Computed values

Formula; Space group; Theory; Mean atomic volume [Å^3/atom]
Os2FeSi (osmium iron silicide); Fm-3m, #225; r2SCAN; 12.9